Computed values

hydrogenated amorphous SiCN with 21 atomic percent hydrogen (simulated as Si46N32C26H28), one CH4 molecule, at one cell's bottleneck, in a ring of 10 Si, 6 C and 4 N atoms, centred 1.82 Å from the nearest atom of the undisturbed glass, closest contact H to H 1.73 Å by r²SCAN+rVV10 (remark: not checked against measurements; the glass is a bond-switching model; for the intact gas, which may also react with the glass; counted from a lower form of the glass) → diffusion barrier (highest point on the lowest-barrier path through the glass, relative to the lowest-energy site) 1.32 eV